Task: estimate the DFT (PBEsol) result for In2Ga2AlN5 in Cm.
Answer: incompressibility 166 GPa

Task: estimate the AM05 result for 3R-CuInO2.
Answer: incompressibility 126 GPa

Q: What does DFT (PBEsol) give for La2Ir4InGa3 in P-4m2?
A: The incompressibility is 141 GPa.

Task: estimate the DFT-LDA result for GaBSi4P2 in I-4.
Answer: incompressibility 102 GPa